| crystal | symmetry | functional | remark | energy of mixing from WPO4F and MoPO4F in the C2/c structure [meV/atom] |
|---|---|---|---|---|
| triclinic MoWP2O8F2 | P-1 | rMS-RPBEl | doubtful: it includes the strain energy of another functional's geometry | -59.19 |